low-density a-InGaZnO4 (ρ = 5.53 g/cm³), O atom (neighbours Zn at 1.98 Å (which has 4 O), In at 2.11 Å (6 O), In at 2.13 Å (6 O), Zn at 2.19 Å (5 O)), undefected host, quenched structure no. 1 by HSE06 ΔSCF on r²SCAN geometries (remark: not checked against measurements; a learned potential made the glass) → O 1s core-level shift (CLS) from the mean O binding energy in the pristine film -0.47 eV
hydroxylated monoclinic HfO2(-111) surface (2.3 terminal OH/nm², 2.3 bridging OH/nm²), O atom (in C5H9O2; bonded to C, and to Hf of the surface; one of 2 alike) of reacted tBuCOOH (split into C5H9O2 (on Hf) and H (on O)), coverage = 0.76/nm2 by r²SCAN ΔSCF on r²SCAN+rVV10 geometries (remark: not checked against measurements; other products may be lower) → core-level O 1s binding-energy shift (relative to O bonded to C in gaseous tBuCOOH) -0.74 eV, initial-state part of the O 1s shift (relative to O bonded to C in gaseous tBuCOOH) 0.94 eV, final-state (screening) part of the O 1s shift (relative to O bonded to C in gaseous tBuCOOH) -1.68 eV
α-cristobalite SiO2(101) with 4.9 Q³ silanols/nm², O atom (in C7H9O2Si; bonded to H and Si; accepting an H bond from O, donating an H bond to O) of the adsorbed product of the step O-SiPh(OMe)2* + H2O → O-SiPh(OH)(OMe)* + MeOH (earlier: SiPh(OMe)3 binds at O-H and loses OMe as MeOH), coverage = 0.61/nm2 by PBEsol ΔSCF on r²SCAN+rVV10 geometries (remark: not checked against measurements; the product may have lower forms) → O 1s CLS relative to O coordinated to 2 H in an isolated H2O molecule -1.55 eV